DFT results

RPBE on rescaled r2SCAN geometries run on added chlorine atom in amorphous Mo₂C, in one cell, at the highest saddle of the easiest endless path, with nearby atoms Mo 2.25, Mo 2.30, Mo 2.32, Mo 2.38, C 2.56, Mo 2.72, Mo 2.86 Å away, without zero-point energy (remark: not checked against measurements; the glass itself settled at a site, which makes this unsure; a most stable site has a host atom moved to another place, and a lower one may have been missed; for H in metallic glasses such barriers are mostly above the measured ones; a learned potential made the glass) finished: diffusivity activation energy (Ea) = 2.68 eV
r2SCAN run on added carbon atom in amorphous WN, zero-point energy omitted, average of the model structures (remark: not checked against measurements; a most stable site has a host atom moved to another place, and a lower one may have been missed; a lower path may have been missed; a cell of the glass isn't fully settled; the settled glass's own saddles weren't calculated, which makes the barrier unsure; an unconverged hop may be higher; for H in metallic glasses such barriers are mostly above the measured ones; a learned potential made the glass) finished: diffusivity activation energy (Ea) = 3.51 eV